polar orthorhombic (Pca21) Hf0.5Zr0.5O2 with Ga on 6.25% of the cation sites and compensating vacancies on 1.56% of the O sites ((001) film at -1% biaxial strain, one quasi-random Hf15Zr15Ga2O63 cell, uniform polarization reversal with the polar and spacer layers swapping roles) was studied in r2SCAN (remark: not checked against measurements), where its switching barrier equals 44.6 meV per formula unit, its energy of the reversed state relative to the start, with the dopants left in place equals 24.0 meV per formula unit and its spontaneous polarization (half the charge switched along c) equals 46.6 μC/cm².
wz-Al0.83Sc0.17N with a cation-site Y concentration of 12.5% (zero pressure, single Al34Sc8Y6N48 SQS realization, lowest switching path found with all atoms free to move independently, 48 f.u.) was studied in r²SCAN+rVV10 (remark: not checked against measurements), where its switching barrier equals 44.5 meV per formula unit.